{"formula": "the reaction MoOI2* → MoOI* + I* on Mo(110) precovered with 10.7 O per nm²", "case": "1.12 nm² cell", "xc": "rev-vdW-DF2", "remark": "this method puts whole depositions too far uphill; the layer rearranges into a higher form than its reference, and a lower one may exist; an adsorbed state may be short-lived; the layer has a lower arrangement that the search missed", "ΔE_rxn (species adsorbed separately) [eV]": -0.55}
{"formula": "surface reaction CH2CHCHCH2O_ads → CH2CHCCH2O_ads + H_ads on single-crystal Ru(10-15)", "xc": "rev-vdW-DF2", "remark": "not checked against measurements", "ΔE_rxn (species adsorbed separately) [eV]": -0.04}
{"formula": "protonation of adsorbed acac by HCOOH* to form Hacac* and HCOO* on Ir(111)", "case": "Hacac: acetylacetone (enol), acac: acetylacetonate", "xc": "optB88-vdW//rev-vdW-DF2", "remark": "not checked against measurements", "ΔE_rxn (species adsorbed separately) [eV]": -0.51}
{"formula": "clean α-Al2O3(0001) surface", "case": "reaction MoF6 → MoF5* + F* (dissociative adsorption), 1.37 nm² cell", "xc": "RPBE//r²SCAN+rVV10", "remark": "not checked against measurements", "reaction energy at the most stable site found, from separated reactants to product [eV]": -1.97}